Simulation summary

formula & symmetry & system & method & remark & result & expt. \\
\hline
Na2Zn4W4SiO16F6 & P-1 & - & r2SCANh & - & volume per atom 11.4 Å3/atom & - \\
Mg4SiS6 & Cc & - & r²SCAN & - & B_0 41 GPa & - \\
SnPo & Fm-3m & (110) surface & r2SCAN+rVV10 & - & specific surface energy 0.40 J/m2 & - \\
trisilicon tetranitride (Si3N4) & P2/m & - & r²SCAN & - & D_calc 2.98 g cm⁻³; formation energy with respect to competing phases 55 meV atom⁻¹; atomisation energy per atom 5.96 eV/atom & Si3N4 (hexagonal): cohesive energy = 5.93 eV per atom (atomization energy from thermochemical data at 298 K); Si3N4 (phase not stated): density = 3.18 g/cm³ (whiskers) \\
NdLuSc2O6 & P21/m & - & r²SCAN & - & modulus of elasticity in shear 86 GPa; E-modulus 222 GPa & - \\
spinel MnCr2S4 & Fd-3m & - & HSE06 & - & calculated electronic band gap 2.20 eV & - \\
Nb9Ge2Sb(01-12) slab & P-3c1 & - & r²SCAN & - & specific surface energy 2.06 J/m2 & - \\
zinc cobaltite (ZnCo2O4) & R3m & - & Boltzmann equation in r2SCAN & without scattering by electrons or spins & highest-to-lowest directional ratio of lattice thermal conductivity κ_l at room temperature obtained by solving the BTE with r2SCAN force constants 1.15; lattice thermal conductivity along the least conductive direction at room temperature (BTE, r2SCAN) 18.50 W/(m K); lattice thermal conductivity (κ_xx + κ_yy + κ_zz)/3 at room temperature (r2SCAN, BTE) 20.32 W/(m K) & - \\
zirconium dodecaboride (ZrB12) & Fm-3m & - & isotropic Eliashberg theory in r2SCAN & - & superconducting transition temperature from isotropic Eliashberg theory 5.2 K & superconducting temperature = 6 K (UB12 type, single crystal) \\
CsGa2Al2Sb3Te2 & P-4m2 & - & r2SCAN+rVV10 & - & B_0 40 GPa & - \\
NF3 & P213 & - & r2SCAN+rVV10 & - & D_calc 2.12 g cm⁻³; atomisation energy per atom 2.43 eV/atom & - \\
Cs6GaO3 & Immm & wavelength: 555, thickness: 200 & r2SCAN, for the best-conducting or the mean polarisation & - & ħω_p of the lowest plasmon (most conductive polarisation or polarisation average) 1.71 eV & - \\